Simulation summary

## tetragonal AgCuCdSiTe4 in I-4, n-type conduction
r²SCAN with spin–orbit coupling results
remark: The undoped crystal's own electrons and holes change the coefficient by 10 μV/K or more up to 10¹⁸ per cm³ at 900 K, and the second set's often at heavier doping and lower temperature too. Those values hang on the gap, and on giving electrons and holes the same relaxation time. r2SCAN usually makes a gap too narrow. HSE06 gives these bands a gap of 0.96 eV
largest ratio of power factor to scattering time at room temperature with a thermopower of at least 100 μV/K in magnitude: 4.3 ×10¹⁰ W/(m K² s)